Q: What does ωB97M-V//ωB97X-D3(BJ) give for gaseous MgI(NH2) (name: amidoiodomagnesium)?
A: The change in the cation's energy on relaxing from the neutral's geometry is -0.28 eV and the change in the anion's energy on relaxing from the neutral's geometry is -0.51 eV.

Q: What does ωB97M-V//ωB97X-D3(BJ) give for gaseous SbCl5 (name: antimony pentachloride)?
A: The change in the cation's energy on relaxing from the neutral's geometry is -1.07 eV and the change in the anion's energy on relaxing from the neutral's geometry is -1.07 eV.

Q: What does ωB97M-V//ωB97X-D3(BJ) give for gaseous GaCl3(OMe2) (name: trichloro(dimethyl ether)gallium)?
A: The change in the cation's energy on relaxing from the neutral's geometry is -0.90 eV.

Task: estimate the ωB97M-V//ωB97X-D3(BJ) result for gaseous MoCp2F2 (name: bis(cyclopentadienyl)difluoromolybdenum).
Answer: change in the cation's energy on relaxing from the neutral's geometry -0.35 eV